HSE06 predicts that the vacancy–B complex (V_Si–B_Si) in 3C-carborundum [F-43m] (3C polytype, charge -1, spin 1, about Cs symmetry, nucleus: B with 4 C at 1.66 to 1.79 Å, part of the defect, 4.96 Å from the atom with the most spin) (remark: the ground state is unsure; may be spin-contaminated; the sign means little, as η is near 1) has a CQ(¹¹B) of -0.55 MHz and an EFG asymmetry parameter η of 0.95.

HSE06 gives Mg on the B site (Mg_B) in zinc-blende boron nitride (charge +1, spin 1, about C3v symmetry, nucleus: B with 4 N at 1.51 to 1.58 Å, 1.51 Å from the atom with the most spin, mean of 3 alike) (remark: probably depends on the cell's size) a CQ(¹¹B) of -0.29 MHz, an EFG asymmetry parameter η of 0.33, an integrated spin magnetization in the atom's Voronoi volume of -0.005 electrons, a local s-channel spin population (PAW-sphere projection) of -0.003 electrons and a PAW-sphere p spin population of the atom of -0.006 electrons.

r2SCAN on HSE06 geometries predicts that the C–B complex (C_N–B_Al) in wurtzite aluminium nitride [P6_3mc] (charge +2, spin 1/2, about Cs symmetry, nucleus: B with 2 N at 1.50 to 1.51 Å and 1 C at 1.54 Å, part of the defect, 1.54 Å from the atom with the most spin) has a CQ(¹¹B) of 4.46 MHz and an integrated spin magnetization in the atom's Voronoi volume of -0.008 electrons.

r2SCAN on HSE06 geometries gives the Li–B complex (Li_Mg–B_Mg) in magnesium monoxide [Fm-3m] (charge -1, spin 1/2, about Cs symmetry, nucleus: B with 3 O at 1.51 to 1.58 Å, 1 Li at 2.50 Å and 2 Mg at 2.51 Å, part of the defect and with the most spin) a CQ(¹¹B) of -1.49 MHz and an integrated spin magnetization in the atom's Voronoi volume of 0.648 electrons.